Calculated properties

- an isolated pair of neutral Al and Zr atoms, lowest electronic state found, relative to the separate atoms: scalar-relativistic PBE0 (remark: not checked against measurements) potential energy of interaction with the atoms 1.8 Å apart 3.096 eV, potential energy of interaction with the atoms 2 Å apart 0.553 eV, potential energy of interaction with the atoms 2.2 Å apart -1.033 eV, potential energy of interaction with the atoms 2.4 Å apart -1.798 eV
- free pair of neutral lutetium and platinum atoms, lowest-lying state found, measured from the free-atom dissociation limit: scalar-relativistic r2SCAN (remark: not checked against measurements; lacks spin-orbit coupling, which matters here) potential energy of interaction with the atoms 1.8 Å apart -0.412 eV, potential energy of interaction with the atoms 2 Å apart -4.337 eV
- free pair of neutral cobalt and iridium atoms, lowest-lying state found, measured from the free-atom dissociation limit: scalar-relativistic MP2 (remark: not checked against measurements; lacks spin-orbit coupling, which matters here) potential energy of interaction with the atoms 1 Å apart 139.6 eV, potential energy of interaction with the atoms 1.1 Å apart 82.02 eV, potential energy of interaction with the atoms 1.2 Å apart 47.28 eV, potential energy of interaction with the atoms 2 Å apart -1.335 eV
- free pair of neutral zinc and bismuth atoms, lowest-lying state found, measured from the free-atom dissociation limit: scalar-relativistic LDA (remark: not checked against measurements) potential energy of interaction with the atoms 0.8 Å apart 541.5 eV, potential energy of interaction with the atoms 0.9 Å apart 333.4 eV, potential energy of interaction with the atoms 1 Å apart 206.8 eV
- free pair of neutral calcium and thallium atoms, lowest-lying state found, measured from the free-atom dissociation limit: scalar-relativistic LDA (remark: not checked against measurements) potential energy of interaction with the atoms 0.3 Å apart 9216.0 eV, potential energy of interaction with the atoms 0.35 Å apart 6197.0 eV, potential energy of interaction with the atoms 0.4 Å apart 4275.5 eV, potential energy of interaction with the atoms 0.45 Å apart 3027.1 eV, potential energy of interaction with the atoms 0.5 Å apart 2205.7 eV, potential energy of interaction with the atoms 0.6 Å apart 1249.3 eV
- an isolated pair of neutral Al and Te atoms, lowest electronic state found, relative to the separate atoms: scalar-relativistic ωB97M-V (remark: not checked against measurements) potential energy of interaction with the atoms 0.5 Å apart 1278.4 eV, potential energy of interaction with the atoms 0.6 Å apart 755.1 eV, potential energy of interaction with the atoms 0.7 Å apart 467.1 eV, potential energy of interaction with the atoms 0.8 Å apart 286.4 eV, potential energy of interaction with the atoms 0.9 Å apart 178.4 eV, potential energy of interaction with the atoms 1 Å apart 114.7 eV
- free pair of neutral aluminum and palladium atoms, lowest-lying state found, measured from the free-atom dissociation limit: scalar-relativistic CCSD(T) (remark: not checked against measurements) potential energy of interaction with the atoms 1.8 Å apart -1.067 eV, potential energy of interaction with the atoms 2 Å apart -2.493 eV
- F–F pair (neutral atoms, isolated), lowest-lying state found, measured from the free-atom dissociation limit: scalar-relativistic ωB97M-V (remark: not checked against measurements) potential energy of interaction with the atoms 0.3 Å apart 862.4 eV, potential energy of interaction with the atoms 0.35 Å apart 597.3 eV, potential energy of interaction with the atoms 0.4 Å apart 418.3 eV, potential energy of interaction with the atoms 0.45 Å apart 295.9 eV, potential energy of interaction with the atoms 0.5 Å apart 211.3 eV, potential energy of interaction with the atoms 0.6 Å apart 109.4 eV